Crystal	Symmetry	System	Functional	Remark	Result
La8Zn	I4/mmm	-	DFT-PBEsol	-	lowest optical phonon at the zone centre (negative if imaginary) 38.72 cm⁻¹
InAl<sub>3</sub>Sb<sub>4</sub>	R3m, no. 160	(11-20) facet, thickness t = 11.1 Å	DFT-PBEsol	-	ionization energy 4.79 eV
Sr<sub>4</sub>RhAg	C2/c, no. 15	-	PET-OMAD-S (machine-learned potential)	-	formation energy -0.18 eV/atom
PtS	P4<sub>2</sub>/m, no. 84	Pt-site Ir (Ir<sub>Pt</sub>) (site 1 of 3), substitution level 1/16	DFT (LDA)	doubtful: it includes the strain energy of another functional's geometry	substitution energy 1.58 eV